{"formula": "CaSnTeO₆", "sg": "P312", "xc": "MACE-MPA-0+D3(BJ) (machine-learned potential)", "ΔHf [eV per atom]": -2.05}